With r2SCAN on HSE06 geometries, we obtain for the complex formed by a S substitutional on O and F in an interstitial position in monoclinic hafnia (No. 14) (charge 0, spin 1/2, on the O site with 3 Hf at a mean 2.08 Å, about C1 symmetry, nucleus: O with 4 Hf at 2.16 to 2.31 Å, 2.94 Å from the atom with the most spin) (remark: this charge is never the stable one) an integrated spin magnetization in the atom's Voronoi volume of 0.022 electrons.
With r2SCAN on HSE06 geometries, we obtain for W on Ga's site in InGaZnO4 (P2/m) (Ga and Zn ordered in rows, charge +1, spin 1, about Cs symmetry, nucleus: W with 5 O at 1.88 to 2.14 Å, part of the defect and with the most spin) an integrated spin magnetization in the atom's Voronoi volume of 1.409 electrons.
With DD-PBE0 on HSE06 geometries, we obtain for Ga on P's site in zinc-blende GaP (F-43m) (charge +1, spin 3/2, about Td symmetry, nucleus: Ga with 3 P at 2.34 Å and 1 Ga at 2.54 Å, 2.54 Å from the atom with the most spin, mean of 4 alike) (remark: the ground state is unsure) an integrated spin magnetization in the atom's Voronoi volume of 0.213 electrons.
With r2SCAN on HSE06 geometries, we obtain for the complex formed by antisite Si on the C sublattice and O in an interstitial position in 4H-silicon carbide (4H polytype, charge +1, spin 1/2, on the quasi-cubic site of C, about C1 symmetry, nucleus: C with 4 Si at 1.86 to 1.90 Å, 3.08 Å from the atom with the most spin, mean of 2 alike) (remark: this charge is never the stable one) an integrated spin magnetization in the atom's Voronoi volume of 0.028 electrons.